First-principles data

An O atom (bonded to 4 Zn at 1.98 to 2.02 Å) in amorphous In-Zn-O with In:Zn = 1:2 (defect-free, quenched sample 5) was studied in LAK on r2SCAN geometries (remark: such values missed their lab check; a learned potential made the glass), where its ¹⁷O quadrupole coupling constant (C_Q) equals -2.40 MHz.
Within HISS, the $\mathrm{V_{O}}$–$\mathrm{V_{Zr}}$ pair in ordered Hf$_{0.5}$Zr$_{0.5}$O$_2$ (#7) (on the O site with 2 Hf + 1 Zr neighbours at a mean 2.11 Å, net spin 1 μB at charge +1 and 0 μB at charge 0, in a metastable form at charge 0) (remark: such values missed their lab check) is found to have a Franck–Condon relaxation energy in charge state +1 after a vertical transition from charge state 0 of 1.67 eV, a Huang–Rhys factor for lattice relaxation after the charge-state change 0 → +1, evaluated in charge state +1 of 40, a ħω_eff, charge state q = +1, along the +1/0 configuration coordinate of 38 meV, a Franck–Condon relaxation energy in charge state 0 after a vertical transition from charge state +1 of 1.72 eV, a Huang–Rhys factor for lattice relaxation after the charge-state change +1 → 0, evaluated in charge state 0 of 39 and a ħω_eff, charge state q = 0, along the +1/0 configuration coordinate of 41 meV.